Mg4SnS3Te2 in R3m by PET-MAD-S 1.6 (machine-learned potential) (remark: doubtful: it includes the strain energy of another functional's geometry) => ΔEf -1.12 eV per atom
orthorhombic tin(II) selenide in Pnma by rev-vdW-DF2 => isotropic shear modulus μ (Hill approximation) 18.35 GPa, Young's modulus (Voigt–Reuss–Hill average) 45.64 GPa, Poisson's ratio (Voigt–Reuss–Hill average) 0.243; vs lab value: shear modulus 9.7 GPa (ultrasonic pulse echo), Young's modulus 26.4 GPa (ultrasonic pulse echo), Poisson's ratio 0.22 (α)
Ge2SnSSe2 in P-3m1 by r²SCAN => ΔEf -0.21 eV per atom
LiLa2NbO6 in P2_1/c, under uniaxial strain of -0.5% in the [001] direction by HSE06 => theoretical minimum direct band gap 5.167 eV